Computed values

v2-sregTM predicts that Si_I (site 2 of 4) in Au1 I4 Na1 O12 in P1 (sublattice concentration 1/8) has a net spin moment of the cell of 1.016 μB and a largest spin moment on one atom of 0.224 μB.